Simulation summary

bare (111)-oriented iridium surface, ordered monolayer of the amine C10H6F17N (R-NH2 → RNH2*, R = 1H,1H,2H,2H-perfluorodecyl), 2.62 molecules/nm², 1 per cell; rev-vdW-DF2 (remark: this kind of calculation missed its lab check; such tilts were far too large); off-normal tilt of the molecular chains 50 degrees